Calculations on a substitutional Nb impurity at the Cu site (Nb_{Cu}) in Al2Cu in I4/mcm with PBEsol + defect scattering theory (remark: not checked against measurements) yield a residual resistivity in the dilute limit (averaged over directions) of 19.0 μΩ cm per at.%.
With LAK + defect scattering theory, we obtain for F substituting for Nb in an off-center position in Nb in Im-3m a residual resistivity in the dilute limit of 6.47 μΩ cm per at.%.